Computed values

formula & system & method & remark & I$_{IR}$ per cell (E ⊥ surface) [km/mol] \\
\hline
hydroxylated monoclinic HfO2(-111), with 2.3 terminal OH and 2.3 bridging OH per nm² & band of the symmetric C-H stretch of CH2 bonded to two C (one mode per cell) at the reacting site after the step O-H* + Ru(EtCp)(dmpd) → O-Ru(EtCp)* + Hdmpd (dmpd = 2,4-dimethylpentadienyl), 1.3 nm² cell & rev-vdW-DF2 & not checked against measurements; the product may have lower forms & 18 \\